First-principles data

[r²SCAN+rVV10] Pb2Ti4O9F2 (C2/m), (10-1) surface: surface energy γ = 0.85 J/m^2
[r2SCAN] Ag2B2Se3S (C2), (201) face: surface energy γ = 0.32 J/m^2
[r²SCAN+rVV10] BiCa3P (Pm-3m), (310) face (remark: perhaps lowered by a distortion): surface energy γ = 0.66 J/m^2
[r²SCAN+U] Ni7O8 (Fm-3m), (100) face: surface energy γ = 1.22 J/m^2
[r2SCAN] ThNd (R-3m), (0001) face: surface energy γ = 0.96 J/m^2
[r2SCAN] Co2SrGeN (Cmcm), (112) face: surface energy γ = 1.03 J/m^2
[r2SCAN] Mn2Zr (P63/mmc), (21-30) face: surface energy γ = 2.02 J/m^2
[r2SCAN] trirutile MgSb2O6, (110) face: surface energy γ = 1.40 J/m^2
[r²SCAN+rVV10] SiI2Br (Pnma), (110) face: surface energy γ = 0.11 J/m^2
[r2SCAN] HgAsP (I212121), (112) surface: surface energy γ = 0.37 J/m^2
[r2SCAN] Ti6CN (P-31c), (2-1-12) face: surface energy γ = 2.21 J/m^2
[r²SCAN+rVV10] InKTe2 (I4/mcm), (110) face: surface energy γ = 0.31 J/m^2
[r2SCAN] LiBH3 (C2/m), (110) face: surface energy γ = 0.16 J/m^2
[r2SCAN] CaY2BeO5 (Pna21), (100) surface (remark: may be polar): surface energy γ = 1.75 J/m^2
[r2SCAN] Ga6MnNd2 (Fm-3m), (100) face: surface energy γ = 1.30 J/m^2
[r2SCAN] WZrO4 (I41/amd), (213) face (remark: perhaps lowered by a distortion): surface energy γ = 1.20 J/m^2
[r2SCAN] Ni2CaO4 (Cmcm), (130) face: surface energy γ = 0.73 J/m^2
[PBEsol] Sn4Ni3 (C2/m), (201) face, without spin polarization: surface energy γ = 1.16 J/m^2
[r2SCAN] Zn2SeS (P-4m2), (112) face: surface energy γ = 0.47 J/m^2
[r2SCAN] In3PdNa3O8 (R-3m), (0001) face: surface energy γ = 0.83 J/m^2
[r2SCAN] spinel CdCr2S4 (Fd-3m), (100) surface: surface energy γ = 0.85 J/m^2
[r2SCAN] CuPrGe2 (Cmcm), (131) face: surface energy γ = 0.88 J/m^2
[r²SCAN+rVV10] GeI2Br2 (C2/c), (110) face: surface energy γ = 0.11 J/m^2
[r²SCAN+rVV10] P (C2/m), (241) face: surface energy γ = 0.15 J/m^2